DFT results

a freestanding polar orthorhombic (Pmn2_1) HfO₂ (011) slab with 5 cation layers (indexed on a 3.4 × 5.1 × 3.8 Å cell, at -3% biaxial strain, bare, faces named by its polarization as cut) was studied in LDA on r2SCAN+rVV10 geometries (remark: not checked against measurements; the film left that phase as it relaxed, and what it became depends on the search), where its surface excess energy per unit area, averaged over both sides and referenced to the equally strained crystal equals 1.074 J m⁻², its energy with respect to strain-free monoclinic bulk (P21/c) equals 412.6 meV per cation and its vacuum level offset ΔE_vac (positive polar face minus negative polar face) equals 0.00 eV.

a freestanding Hf₀.₅Zr₀.₅O₂ membrane with (101) faces and 8 cation layers, derived from the polar oIII polymorph (Pca2_1) (c-axis polarization, plane-by-plane Hf/Zr alternation, top and bottom each with 1 NH in place of O per 37 Å² cell) was studied in LDA on r2SCAN+rVV10 geometries (remark: not checked against measurements; includes the effect of the field from its faces' net charge; it may have no barrier to the lower form; only metastable), where its excess energy normalised to surface area, averaged over both sides, taking the crystal and free NH₃ and H₂O at 0 K as zero equals 2.426 J m⁻² and its energy measured from bulk monoclinic (P21/c) and reservoirs of free NH₃ and H₂O at 0 K equals 740.0 meV per cation.